First-principles data

| Formula | Symmetry | System | Theory | Remark | Single stable charge state of the dopant [e] |
|---|---|---|---|---|---|
| Al8SbAs7 | F-43m, no. 216 | La_Al center, ordered alloy, 16e site, 4 As neighbours at a mean 2.48 Å | DD-RSH-CAM | a lower state may be missing; a further charge may be stable | 0.00 |
| orthorhombic PbZrO3 | - | Li_i center | r²SCAN with HSE06 band edges | the carriers may be the host's own; a lower state may be missing; a further charge may be stable | 1 |
| BiSbTe3 | P2/m | interstitial Pd, an ordered alloy | r²SCAN+rVV10 with HSE06 band edges | a lower state may be missing; a further charge may be stable; this method missed its lab check | 0.00 |
| wurtzite CdS | - | Se_S center | HSE | - | 0.00 |
| InAl3P4 | P-43m, no. 215 | Y_Al center, alloy with an ordered atomic arrangement | r²SCAN with HSE06 band edges | - | 0.00 |
| luzonite Ga3AlAs4 | - | P_As center, alloy with an ordered atomic arrangement | DD-RSH-CAM | - | 0.00 |
| B1 PbSe | - | Ar_i center | DD-RSH-CAM | a lower state may be missing; this method missed its lab check | 0.00 |
| 3R-MoS2 | R3m | interstitial Pt | DD-RSH-CAM | a lower state may be missing; a further charge may be stable; this method missed its lab check | 0.00 |
| tetragonal perovskite BaTiO3 | - | Pb_Ba center | DD-RSH-CAM | the perfect host is probably unstable at 0 K; a further charge may be stable | 0.00 |
| rhombohedral Bi2Se3 | R-3m | Al on Bi's site | DD-RSH-CAM | a further charge may be stable; this method missed its lab check | 0.00 |
| In4AsP3 | P-43m, no. 215 | Bi_P center, alloy with an ordered atomic arrangement | r²SCAN+rVV10 with HSE06 band edges | - | 0.00 |
| galena (PbS) | - | Ca_Pb center | HSE | this method missed its lab check | 0.00 |
| rhombohedral Bi2Te3 | R-3m | Sc on Bi's site | r²SCAN+rVV10 with HSE06 band edges | this method missed its lab check | 0.00 |
| Ga7AlAs8 | F-43m, no. 216 | Sc_Al center, alloy with an ordered atomic arrangement | DD-RSH-CAM | - | 0.00 |